Calculated properties

When a N dopant on a Se site in 2H-WSe2 (space group P6_3/mmc, No. 194) is calculated with HSE06 (remark: may be too deep; not checked against measurements), the (0/-1) acceptor level above the valence band is 0.46 eV and the (0/-1) acceptor level below the conduction band is 1.06 eV.